Simulation summary

ε-InSe (#187), atomically thin sheet, 1L nanosheet
functional: PBE+D3(BJ)
directional harmonic mean hole mass ⟨1/mh*⟩⁻¹: 4.774 m_e